According to r²SCAN+rVV10, a bilayer of WSSe (Se-W-S from the bottom) on WSSe (S-W-Se from the bottom) with its upper layer shifted 5/12 of the cell's long diagonal from AbA AbA stacking (under a vertical pressure of 1 GPa, sites lettered from the bottom, anions in capitals, AbA BcB is at 1/3) (remark: not checked against measurements) has a total energy (enthalpy under pressure) referenced to AbA BcB stacking of 10.20 meV per unit cell, an interlayer spacing d (between the facing atomic planes) of 3.256 Å and an electrostatic potential offset between vacuum plateaus (top minus bottom) of -30.6 mV.